Calculated properties

Crystal, Symmetry, measured, Functional, Remark, Formation energy [eV/atom]
Mg4Au3Ga, No. 123, -, SevenNet-l3i5 (machine-learned potential), -, -0.51
Cr2Ni5Pt, No. 139, -, MACE-MPA-0 (machine-learned potential), -, -0.06
Ca2Pt3Au3Al4, No. 65, -, r2SCAN, -, -0.83
BaSr5S2Se4, No. 12, -, HSE06, -, -2.27
Cs3AsO4, No. 173, "Cs3AsO4 (phase not stated): formation enthalpy -1668.5 kJ/mol, or -2.1616 eV/atom (298.15 K)", GAM, doubtful: it includes the strain energy of another functional's geometry, -1.50
RbKLi2Se2, P4mm, -, HSE06, doubtful: it includes the strain energy of another functional's geometry, -1.32
CsCd4As3, No. 123, -, r2SCAN, -, -0.36
MoGaOBr4, No. 5, -, LDA, doubtful: it includes the strain energy of another functional's geometry, -1.08
HfCuSiP, No. 129, -, PET-OMAD-S (machine-learned potential), -, -0.75
BaZnO2, No. 166, -, LDA, -, -2.17
Mg2NiCu, Fm-3m, -, SCAN+rVV10, -, -0.13
Ti4GaSn, No. 187, -, PET-OMAD-S (machine-learned potential), -, -0.40
Hf3Pd, No. 123, -, HSE06, -, -0.37
Au2AgSn2, No. 164, -, SOGGA, -, -0.13
Ti4GaC2P, No. 187, -, r2SCAN, -, -1.01
BaMgAu, No. 187, -, r2SCAN, -, -0.52
Tl2CdZnF6, No. 123, -, SevenNet-0 (machine-learned potential), -, -2.05
ScInAlGaN4, No. 8, -, RPA@r2SCAN, -, -0.78
La2AuO2, I4/mmm, -, HSE06, doubtful: it includes the strain energy of another functional's geometry, -2.63
Cs2KMoBr6, No. 225, -, r2SCAN+D3(BJ)-ATM, -, -1.73
SrInGaSnO6, No. 146, -, SOGGA, doubtful: it includes the strain energy of another functional's geometry, -1.99
Y2Pt3PdZn2, P3m1, -, PBEsol, -, -0.91
CaPdF5, No. 15, -, HSE06, -, -2.50
NaSmO2, I41/amd, -, SevenNet-l3i5 (machine-learned potential), -, -2.71
AgSbSn, No. 38, -, HSE06, doubtful: it includes the strain energy of another functional's geometry, 0.12
NbW2VC4, Cmm2, -, PBEsol, -, -0.18
Mg2La2Ag2Si3Ge, C2, -, r2SCAN+SOC, -, -0.53
Au4CuSn, No. 65, -, optB86b-vdW, doubtful: it includes the strain energy of another functional's geometry, -0.02
VMnAl, No. 107, -, RPA@r2SCAN, -, -0.29
LiInTe2, No. 156, -, PET-OMat-S (machine-learned potential), -, -0.52
Ti3Ir2PdGaAl2, No. 38, -, SevenNet-l3i5 (machine-learned potential), -, -0.82
Ta3C2P, No. 194, -, PET-MAD-S 1.6 (machine-learned potential), -, -0.80